Computed values

## amorphous SiO$_2$ with 1.4 free OH groups per nm², one impact of a neutral 25 eV Xe atom, perpendicular impact, aimed 0.34 Å laterally from an O atom lying 0.6 Å beneath the top and 1.46 Å from a Si atom 1.2 Å beneath the top, 0 K slab
PBEsol on r²SCAN geometries results
remark: not checked against measurements; a longer run might end differently; one trajectory, not a mean; a learned potential made the glass
lasting energy change of the relaxed slab holding the Xe and whatever left it, at rest, relative to the untouched slab and the free projectile: 0.08 eV